Calculated properties

WMoNiB2 (Imm2, No. 44)
functional: r²SCAN
ρλ along the worst axis: 19.3 ×10⁻¹⁶ Ω m²

YPd3Al2 (P63/mmc)
functional: r²SCAN
ρλ along the worst axis: 18.5 ×10⁻¹⁶ Ω m²

Ti6C2O (P42/mnm, No. 136)
functional: r²SCAN
ρλ along the worst axis: 19.8 ×10⁻¹⁶ Ω m²

TaPt9Sn2 (P4/mmm, No. 123)
functional: r²SCAN
ρλ along the worst axis: 39.5 ×10⁻¹⁶ Ω m²

Cu12Ga3Al (P4/mmm)
functional: r²SCAN
ρλ along the worst axis: 8.14 ×10⁻¹⁶ Ω m²

Sc3Pd2Ag (P4/mmm, No. 123)
functional: r²SCAN
ρλ along the worst axis: 11.7 ×10⁻¹⁶ Ω m²

ScHf2Co3 (P4/mmm, No. 123)
functional: r²SCAN
ρλ along the worst axis: 19.4 ×10⁻¹⁶ Ω m²
spin polarization P of the electric current: 72 %

Zr2Cr4Ni3C3 (C2/c)
functional: r²SCAN
ρλ along the worst axis: 58.2 ×10⁻¹⁶ Ω m²

Ca6ZnGa (I4/mmm, No. 139)
functional: r²SCAN
ρλ along the worst axis: 31.8 ×10⁻¹⁶ Ω m²

YNi4Cu (P-6m2, No. 187)
functional: r²SCAN
ρλ along the worst axis: 14.0 ×10⁻¹⁶ Ω m²
spin polarization P of the electric current: 26 %

Sc3Sb2P (Fddd)
functional: r²SCAN
ρλ along the worst axis: 46.6 ×10⁻¹⁶ Ω m²

V2WRu9 (R3m, No. 160)
functional: r²SCAN
ρλ along the worst axis: 9.56 ×10⁻¹⁶ Ω m²